gaseous SiMe3(OH) (name: hydroxytrimethylsilane) was studied in ωB97M-V//ωB97X-D3(BJ), where its C 2p contribution to the orbital from which the electron is removed in vertical ionisation equals 54 %, its O 2p contribution to the orbital from which the electron is removed in vertical ionisation equals 27 %, its Si 3p contribution to the orbital from which the electron is removed in vertical ionisation equals 7 %, its H 1s contribution to the orbital from which the electron is removed in vertical ionisation equals 6 % and its hole-orbital RMS radius (vertical ionisation) equals 1.9 Å.

Within ωB97M-V//ωB97X-D3(BJ), gaseous Si(vinyl)F3 (name: trifluoro(vinyl)silane) is found to have a C 2p contribution to the orbital from which the electron is removed in vertical ionisation of 93 % and a hole-orbital RMS radius (vertical ionisation) of 1.3 Å.

Within ωB97M-V//ωB97X-D3(BJ), gaseous PtHMe3 (name: hydridotrimethylplatinum) is found to have a C 2p contribution to the orbital from which the electron is removed in vertical ionisation of 48 %, a H 1s contribution to the orbital from which the electron is removed in vertical ionisation of 39 %, a C 2s contribution to the orbital from which the electron is removed in vertical ionisation of 4 % and a hole-orbital RMS radius (vertical ionisation) of 2.0 Å.

gaseous YMe2(OH) (name: hydroxodimethylyttrium) was studied in ωB97M-V//ωB97X-D3(BJ), where its C 2p contribution to the orbital from which the electron is removed in vertical ionisation equals 77 %, its Y 4d contribution to the orbital from which the electron is removed in vertical ionisation equals 6 %, its C 2s contribution to the orbital from which the electron is removed in vertical ionisation equals 6 % and its hole-orbital RMS radius (vertical ionisation) equals 2.1 Å.

gaseous ZnCpCl (name: chloro(cyclopentadienyl)zinc) was studied in ωB97M-V//ωB97X-D3(BJ), where its C 2p contribution to the orbital from which the electron is removed in vertical ionisation equals 90 %, its Cl 3p contribution to the orbital from which the electron is removed in vertical ionisation equals 5 % and its hole-orbital RMS radius (vertical ionisation) equals 1.9 Å.

Within ωB97M-V//ωB97X-D3(BJ), gaseous GeMe3(CF3) (name: trimethyl(trifluoromethyl)germane) is found to have a C 2p contribution to the orbital from which the electron is removed in vertical ionisation of 33 %, a F 2p contribution to the orbital from which the electron is removed in vertical ionisation of 31 %, a Ge 4p contribution to the orbital from which the electron is removed in vertical ionisation of 18 %, a C 2s contribution to the orbital from which the electron is removed in vertical ionisation of 10 %, a H 1s contribution to the orbital from which the electron is removed in vertical ionisation of 6 % and a hole-orbital RMS radius (vertical ionisation) of 1.9 Å.

gaseous GaMe2(CF3) (name: dimethyl(trifluoromethyl)gallium) was studied in ωB97M-V//ωB97X-D3(BJ), where its C 2p contribution to the orbital from which the electron is removed in vertical ionisation equals 40 %, its F 2p contribution to the orbital from which the electron is removed in vertical ionisation equals 27 %, its Ga 4p contribution to the orbital from which the electron is removed in vertical ionisation equals 13 %, its C 2s contribution to the orbital from which the electron is removed in vertical ionisation equals 11 %, its proportion of the orbital losing an electron on vertical ionization that is not described by the free atoms' occupied shells equals 4 % and its hole-orbital RMS radius (vertical ionisation) equals 2.0 Å.

Within ωB97M-V//ωB97X-D3(BJ), gaseous CuH(acac) (name: (acetylacetonato)hydridocopper) is found to have a C 2p contribution to the orbital from which the electron is removed in vertical ionisation of 59 %, an O 2p contribution to the orbital from which the electron is removed in vertical ionisation of 34 % and a hole-orbital RMS radius (vertical ionisation) of 1.7 Å.

Within ωB97M-V//ωB97X-D3(BJ), gaseous ZnMeF (name: fluoro(methyl)zinc) is found to have a C 2p contribution to the orbital from which the electron is removed in vertical ionisation of 68 %, a Zn 4s contribution to the orbital from which the electron is removed in vertical ionisation of 14 %, a F 2p contribution to the orbital from which the electron is removed in vertical ionisation of 8 %, a proportion of the orbital losing an electron on vertical ionization that is not described by the free atoms' occupied shells of 5 % and a hole-orbital RMS radius (vertical ionisation) of 1.5 Å.

gaseous ZnEt2(NCMe) (name: (acetonitrile)diethylzinc) was studied in ωB97M-V//ωB97X-D3(BJ), where its C 2p contribution to the orbital from which the electron is removed in vertical ionisation equals 79 %, its H 1s contribution to the orbital from which the electron is removed in vertical ionisation equals 10 %, its C 2s contribution to the orbital from which the electron is removed in vertical ionisation equals 6 %, its proportion of the orbital losing an electron on vertical ionization that is not described by the free atoms' occupied shells equals 4 % and its hole-orbital RMS radius (vertical ionisation) equals 2.3 Å.

gaseous AlH2(iBu) (name: dihydrido(isobutyl)aluminium) was studied in ωB97M-V//ωB97X-D3(BJ), where its C 2p contribution to the orbital from which the electron is removed in vertical ionisation equals 55 %, its H 1s contribution to the orbital from which the electron is removed in vertical ionisation equals 28 %, its Al 3p contribution to the orbital from which the electron is removed in vertical ionisation equals 13 % and its hole-orbital RMS radius (vertical ionisation) equals 1.9 Å.

gaseous MeCp (name: methylcyclopentadienyl radical) was studied in ωB97M-V//ωB97X-D3(BJ) (remark: spin-contaminated), where its C 2p contribution to the orbital from which the electron is removed in vertical ionisation equals 96 % and its hole-orbital RMS radius (vertical ionisation) equals 1.7 Å.